PdTl in P6/mmm was studied in r2SCAN+rVV10, where its magnetization M equals 0.00 μB/atom.
hexagonal ThPdSn in P6̄2m was studied in r2SCAN, where its magnetization M equals 0.00 μB/atom.
tetragonal Cs₂HgO₂ in I4/mmm was studied in r2SCAN+rVV10, where its magnetization M equals 0.00 μB/atom.
Within r2SCAN+rVV10, alpha-PbSnF₄ in P4/nmm is found to have a magnetization M of 0.00 μB/atom.
CaBe2N2 in P-3m1 was studied in r2SCAN, where its magnetization M equals 0.00 μB/atom.
tetragonal La₄NpS₅ in I4/m was studied in r2SCAN, where its magnetization M equals 0.00 μB/atom.
LiZr3P4 in Pm-3m was studied in r2SCAN, where its magnetization M equals 0.00 μB/atom.
Within r2SCAN, tetragonal SbBO₄ in I4₁/amd is found to have a magnetization M of 0.00 μB/atom.
Within PBE, triclinic LiLa₂N₄(N₃) in P1̄ is found to have a magnetization M of 0.00 μB/atom.
Within r2SCAN+rVV10, KCoTiO4 in C2 is found to have a magnetization M of 0.00 μB/atom.
Within r2SCAN+rVV10, hexagonal YZnSi in P6₃/mmc is found to have a magnetization M of 0.00 μB/atom.
Within r2SCAN, hexagonal Zr₃CoIr₂Sn₃ in P6̄2m is found to have a magnetization M of 0.00 μB/atom.